Calculated properties

Q: What does r²SCAN give for Y₂MgRhO₆ (R3)?
A: The cell volume per atom is 11.8 Å³/atom.

Task: estimate the r²SCAN result for GdGeSbO₆ (P312).
Answer: cell volume per atom 12.4 Å³/atom

Task: estimate the r²SCAN result for Sm₄Si₂O₇S₃ (I4₁/amd).
Answer: mean Bader basin volume V_Bader of Sm 15.8 Å^3, mean Bader basin volume V_Bader of Si 2.8 Å^3, mean Bader basin volume V_Bader of O 13.5 Å^3 and mean Bader basin volume V_Bader of S 27.1 Å^3

Q: What does r2SCAN+U give for BaAgPuO₅ (C2/c)?
A: The energy above the ground-state hull is 98 meV atom⁻¹ and the density ρ is 6.72 g cm⁻³.

Q: What does r2SCAN shifted to the HSE06 gap give for NaBiZn2F8 (Cmmm)?
A: The refractive index in the long-wavelength limit is 1.58, the electronic contribution to the dielectric constant is 2.49, the refractive index at 589 nm is 1.60, the optical birefringence (λ → ∞) is 0.028, the refractive-index anisotropy at 589 nm is 0.028 and the Abbe value is 44.

Task: estimate the HSE result for K₂ThS₃ (C2/m).
Answer: calculated band-gap energy 3.96 eV

Task: estimate the r²SCAN result for Ca₂Au₂Hg₃ (Cmmm).
Answer: electronic density of states at the Fermi level N(E_F) 0.35 per eV per atom

Task: estimate the r²SCAN result for Sr₂Ca₂Mg₃ (Cmmm).
Answer: mean Bader basin volume V_Bader of Sr 25.2 Å^3, mean Bader basin volume V_Bader of Ca 27.5 Å^3 and mean Bader basin volume V_Bader of Mg 50.9 Å^3

Task: estimate the r²SCAN result for NbRhSn (F-43m).
Answer: average electron effective mass 0.26 m_e

Q: What does r2SCAN+U give for BaDyCo₄O₇ (Cmc2₁)?
A: The mean Bader basin volume V_Bader of Ba is 24.8 Å^3, the mean Bader basin volume V_Bader of Dy is 13.4 Å^3, the mean Bader basin volume V_Bader of Co is 10.6 Å^3 and the mean Bader basin volume V_Bader of O is 14.0 Å^3.

Task: estimate the r2SCAN+rVV10 result for Pt₂IrO₆ (C2/m).
Answer: first-neighbor distance r(Ir–O) 2.01 Å and first-neighbor distance r(Pt–O) 2.01 Å

Q: What does r2SCAN+rVV10 give for C₁₆H₁₂CdO₅ (P2/c)?
A: The average Bader charge of Cd is 1.42 e, the average Bader charge of H is 0.16 e, the average Bader charge of C is 0.18 e and the average Bader charge of O is -1.26 e.

Task: estimate the HSE result for KTlCu₂Cl₄ (I222).
Answer: calculated band-gap energy 3.92 eV

Task: estimate the r²SCAN result for Tl₃Fe₂S₄ (Pnma).
Answer: electric field gradient (EFG) V_zz at iron nuclei 7.49 ×10²¹ V/m² and EFG asymmetry parameter η at the Fe site 0.54

Task: estimate the r²SCAN result for RbNa₂Si₁₇ (Fd3̄m).
Answer: CIE 1976 lightness 61, a* (CIELAB colour) -3, b* -11 and C* 11

Q: What does r²SCAN give for ZnAl₇ (Fm3̄m)?
A: The bare Drude plasma energy is 10.15 eV, the lowest plasmon energy is 15.88 eV, the localised surface plasmon Q factor (−ε_1/ε_2) for 633 nm light is 1.2, the α_s (opaque sample) is 11 %, the luminous transmittance of a 10 nm thick film is 7 % and the avg. Im ε_inter for λ from 800 to 2500 nm is 59.

Q: What does r²SCAN give for Fe₃Rh₄Zn (Pmmm)?
A: The CIE 1976 lightness is 81, the a* (CIELAB colour) is 1, the b* is -2 and the C* is 2.

Task: estimate the r²SCAN result for HfMnPt₆ (P4/mmm).
Answer: heat of formation -0.84 eV atom⁻¹

Q: What does HSE give for SrLa₂Cr₂O₇ (I4/mmm)?
A: The calculated band-gap energy is 3.43 eV.

Task: estimate the r2SCAN+rVV10 result for Rb₄Pu₃SbTe₈ (R3̄m).
Answer: electric field gradient (EFG) V_zz at antimony nuclei -4.14 ×10²¹ V/m², EFG asymmetry parameter η at the Sb site 0.00, absolute value of the nuclear quadrupole coupling constant of antimony 54.3 MHz and highest ν_NQR(Sb) 16.3 MHz

Q: What does r²SCAN give for Tb2OS2 (P21/c)?
A: The effective hole mass along a direction tilted 13° from the c axis is 0.50 m_e, the m_h* (13° from a*) is 2.6 m_e and the hole eff. mass (b direction) is 2.7 m_e.

Task: estimate the r²SCAN result for Rh₇Pt₃ (C2/m).
Answer: absorption cross section per unit volume of a small sphere in water from 400 to 700 nm 7.1 μm²/μm³ and absorption cross section per unit volume of a small sphere in water from 700 to 1350 nm 1.5 μm²/μm³

Q: What does r²SCAN give for Li₂Tl₂PuS₄ (C2/m)?
A: The size of the spin moment per plutonium atom with spin-orbit interaction included is 3.85 μ_B and the total spin magnetization with SOC is 3.86 μB per formula unit.

Q: What does r²SCAN give for NbV₅Ru₄ (P4/mmm)?
A: The intraband plasma frequency is 3.53 eV, the v_F,rms is 2.78 ×10⁵ m/s, the product of resistivity and mean free path is 12.3 ×10⁻¹⁶ Ω m², the minimum unscreened plasma frequency is 1.69 eV, the maximum plasma energy ħω_p is 4.16 eV and the figure of merit ρλ along the optimal transport axis is 8.83 ×10⁻¹⁶ Ω m².